DFT results

A (010)-oriented slab of Sc₃RhGaAl₂Sn₂ (~12 Å thick ({10-10} of the parent hexagonal lattice), outermost Sc replaced by Mg) was studied in HSE06, where its work function equals 3.85 eV.
The (11-20) surface of Ti4GaC2As [P-6m2] (6.2 Å film) was studied in HSE06, where its work function equals 3.52 eV.
The (111) surface of Ti2Co6B [Fm-3m] (4.2 Å film) was studied in GGA-PBEsol, where its work function equals 5.08 eV.
the Pr₂BiO₂(101) surface [I4/mmm] (11.3 Å thin film) was studied in GGA-PBEsol, where its work function equals 2.05 eV.
Within LDA, the CaYAuSn(110) surface [F4̄3m] (12.9 Å thin film) is found to have a work function of 3.66 eV.
Within optPBE-vdW, the Y₆Zn₅Al(010) surface [Cmmm] (7.5 Å thin film) is found to have a work function of 3.75 eV.
The (010) surface of Pd4Ni2Ge2Si [Amm2] (10.9 Å film) was studied in N12, where its work function equals 4.26 eV.
A (001)-oriented slab of PaCl₄ (protactinium tetrachloride) (~8 Å thick) was studied in GGA-PBEsol (remark: doubtful), where its work function equals 4.59 eV.
Within HSE06, the Au₈AgIn₂(001) surface [Immm] (11.8 Å thin film) (remark: doubtful) is found to have a work function of 4.46 eV.
the paramontroseite vanadium dioxide(100) surface (13.9 Å thin film) was studied in GGA-PBEsol, where its work function equals 5.68 eV. Measurements on VO2 (P21/c) find a work function of 4.81 eV.
A (110)-oriented slab of Hf₂NbGa (thickness of about 7 Å, with substitution of the outermost Ga by Zn) was studied in v2-sregTM, where its work function equals 4.41 eV.
A (001)-oriented slab of Pd₄Au₃ (~10 Å slab cut parallel to {110} of the cubic parent structure, with Ni occupying the outermost Pd sites) was studied in GGA-PBEsol, where its work function equals 4.47 eV.
Within LDA, the (100) surface of Ag8Sb [I4/mmm] (17.4 Å film) is found to have a work function of 4.32 eV.
Within optB86b-vdW, the LaNiCu₂(112̄0) surface [R3m] (8.2 Å thin film) is found to have a work function of 3.60 eV.
The (10-10) surface of AlNbC2 [R-3m] (9.0 Å film) was studied in GGA-PBEsol, where its work function equals 4.49 eV.
the Sr₅Ca(010) surface [Pmmn] (12.5 Å thin film) was studied in r²SCAN+rVV10, where its work function equals 2.60 eV.
the TaW₆(101̄0) surface [R3̄] (6.8 Å thin film) was studied in r²SCAN+D3(BJ), where its work function equals 4.56 eV.
Within GGA-PBEsol, the BaRu₂O₆(112̄0) surface [P3̄1m] (10.6 Å thin film) is found to have a work function of 4.99 eV.
A (101)-oriented slab of Au₂In (thickness of about 9 Å, with substitution of the outermost In by Bi) was studied in optB88-vdW, where its work function equals 4.13 eV.
A two-dimensional (2D) nanosheet of PtVMoSe₆ [Cm] (thickness of 2 layers) was studied in r²SCAN+rVV10+SOC, where its work function equals 5.65 eV.
Within HSE06, the (0001) surface of NbNi3 [R-3m] (12.8 Å film) is found to have a work function of 4.94 eV.
the Y₂Nb₂C₃(110) surface [C2/m] (9.7 Å thin film) was studied in WC, where its work function equals 1.99 eV.
Within r²SCAN, a (101)-oriented slab of Fe₄CoSi (thickness ≈ 11 Å, indices referred to the ordered cell, Os substituted for the outermost Fe) (remark: doubtful) is found to have a work function of 4.91 eV.
Within HSEsol, the CuZnTe₂(112̄0) surface [P3m1] (4.1 Å thin film) is found to have a work function of 5.78 eV.
the Sc₅GeS₅(010) surface [C2/m] (7.8 Å thin film) was studied in v2-sregTM, where its work function equals 3.72 eV.
Within BLYP, the MgPd₂Ag₆(001) surface [C2/m] (6.0 Å thin film) is found to have a work function of 3.96 eV.
Within LDA, the Zr₄N(110) surface [Cmce] (8.4 Å thin film) is found to have a work function of 2.68 eV.
the WRu₂(001) surface [I4₁/amd] (17.6 Å thin film) was studied in WC, where its work function equals 4.65 eV.
The (110) surface of MnIr4 [I4/m] (8.5 Å film) was studied in HISS (remark: not the ground state), where its work function equals 5.09 eV.
the RuRhCoAl₃(112̄0) surface [P3m1] (4.1 Å thin film) was studied in r²SCAN, where its work function equals 4.77 eV.
The (001) surface of Cr2Hf2C3 [C2/m] (4.8 Å film) was studied in GGA-PBEsol, where its work function equals 4.33 eV.
Within optB88-vdW, the MgLaPdSi₂(100) surface [I4̄m2] (10.4 Å thin film) is found to have a work function of 3.91 eV.